Calculated properties

According to PBEsol, In grain-boundary diffusion in the (11-21)[1-100] symmetric tilt GB of HCP Ru (remark: the same calculation in r2SCAN missed its lab check) has a migration energy of the In–vacancy pair on Ru sites along [1-100] of 1.94 eV and a migration energy of the In–vacancy pair on Ru sites along [11-2-6] of 1.94 eV.
According to optB88-vdW//rev-vdW-DF2, the reaction CH3CH2I* → CH3CHI* + H* on Rh(111) precovered with 1.9 (MeCp) per nm² (1.57 nm² cell) (remark: the same calculation in rev-vdW-DF2 missed its lab check on clean surfaces' barriers; an adsorbed state may be short-lived; only an estimate, as no saddle converged; further bonds break past the saddle; the top lies below the separated reactants or products) has a reverse activation barrier from the separately adsorbed products of -0.21 eV.
At the RPBE on r²SCAN geometries level, La migration by the vacancy mechanism in Ti2CN (space group I41/amd) (an ordered alloy, on Ti's site, paired with a vacancy of Ti) (remark: not checked against measurements; activation energies built on it missed their lab check) shows an in-plane migration barrier, (001) plane of 4.02 eV, an upper bound on the 3D migration barrier of 4.18 eV and a maximum saddle-point energy of the dopant-moving jumps, with the lowest dopant–vacancy pair as zero of 2.37 eV.
According to r²SCAN molecular dynamics, the recoil ejection of H from the surface of (100) silicon substrate, originally bare with buckled dimers in a p(2×2) pattern, that has taken up 8.5 × 10¹⁴ H atoms cm⁻² (T = 0 K, cell area A = 1.18 nm², E_recoil = 3.702 eV, outward and ⊥ surface, outermost H bound to 1 surface Si, single trajectory) has a peak retarding force on the recoiling hydrogen atom of 2.89 eV/Å, an outward normal displacement of H at peak force of 0.53 Å, an exit angle relative to the surface normal as the hydrogen breaks free of 26 degrees, an in-plane Ek of the H recoil as it escapes the surface of 0.04 eV, an E_kin of the slab at the instant the ejected H clears the surface of 0.03 eV and a max atomic displacement (slab atoms, at the time of H escape) of 0.08 Å.
According to r²SCAN ΔSCF on r²SCAN+rVV10 geometries, an N atom (bonded to 2 C and Si, and to Hf of the surface) of intact adsorbed SiH3(NEt2) on am-HfO2 with a surface OH concentration of 6.7 per nm² (0.84 nm⁻² coverage) (remark: not checked against measurements; one small patch, and a learned potential made the glass) has a core-level N 1s binding-energy shift (relative to N bonded to 2 C and Si in gaseous SiH3(NEt2)) of -0.43 eV, an initial-state part of the N 1s shift (relative to N bonded to 2 C and Si in gaseous SiH3(NEt2)) of 0.94 eV and a final-state (screening) part of the N 1s shift (relative to N bonded to 2 C and Si in gaseous SiH3(NEt2)) of -1.37 eV.
At the r²SCAN+rVV10 level, Nb single atom + 2 V_Se (adjacent, both top layer) in free-standing 1H-WSe2 monolayer (remark: this method missed its lab check) shows a binding energy at the most stable site, relative to the free atom (positive = bound) of 5.95 eV, an E_f at the lowest-energy site (μ_Nb = bulk Nb) of 0.81 eV and an energy of the lowest-energy site referenced to the adatom on the pristine sheet of -4.25 eV.
At the LDA level, perovskite SrZrO3:Zn (1 Zn_Sr per 8 f.u.) (relaxed to zero stress, space group Pm, pseudocubic lattice a ≤ b ≤ c) (remark: not checked against measurements) shows a unit cell parameter a of 4.033 Å, a b-axis lattice constant of 4.042 Å, a lattice constant c of 4.049 Å, a unit-cell volume per formula unit (V/Z) of 65.99 Å^3, an average cation–anion–cation bond angle between linked octahedra of 151.8 degrees and a largest cell-angle deviation Δθ_max from 90° of 1.2 degrees.
At the optB88-vdW//rev-vdW-DF2 level, Ni(CH2CHCH2)Cp adsorbed on Si-terminated NiSi2(111) precovered with 7.8 Cl per nm² (slab cell with a surface area of 1.15 nm²) (remark: the same calculation in rev-vdW-DF2 missed its lab check on clean surfaces) shows an E_f vs. gas-phase Ni(CH2CHCH2)Cp of -0.84 eV.
According to r2SCAN, Si_{i} in ordered In0.25Al0.75P (space group P-43m) (ordered phase of the alloy) has a nearest-neighbour Si–P distance, charge state -1 of 2.25 Å and a nearest-neighbour Si–P distance, charge state -2 of 2.25 Å.
At the ωB97M-V with measured sublimation enthalpies and rev-vdW-DF2's formation energy of the solid level, the reaction 2 CoCp(CO)2(g) + 9 AlH3(N(CH3)3)(g) → Co2Al9(s) + 9 N(CH3)3(g) + 2 CH3CHCH2(g) + 2 C2H4(g) + 4 CO(g) + 17/2 H2(g) (remark: this method missed its lab check) shows a change in enthalpy on reaction, ΔH, at 298 K of -3.72 eV.
At the HSE06 level, the (v_{O} + N_{O}) complex in ZrSiO4 (space group I4_1/amd) (charge 0, spin 1/2, about Cs symmetry, nucleus: Zr with 6 O at 2.07 to 2.27 Å and 1 N at 2.12 Å, 3.06 Å from the atom with the most spin) (remark: this charge is never the stable one) shows a ⁹¹Zr nuclear quadrupole coupling constant (NQCC) of -42.6 MHz, an EFG asymmetry parameter η of 0.82, a net unpaired spin inside the atomic Voronoi polyhedron of 0.047 electrons, a site-projected net spin of s character (PAW sphere) of 0.001 electrons, a net p-electron spin within the atom's projector augmented-wave sphere of 0.001 electrons and a d contribution to the site's PAW-sphere spin magnetisation of 0.019 electrons.
According to r²SCAN on rescaled PBEsol geometries, a free-standing 2.94 nm thick (100) film of Ni (space group Fm-3m) (17 atomic layers) (remark: not checked against measurements) has an excess energy with respect to bulk at 0 K of 0.112 eV atom⁻¹ and a surface excess energy based on nominal area at 0 K of 2.53 J m⁻².